Computed values

r2SCAN+rVV10 gives Rb₂LiCrBr₆(101̄0) in P3̄m1, #164 (18.9 Å film) an electron affinity χ of 3.81 eV.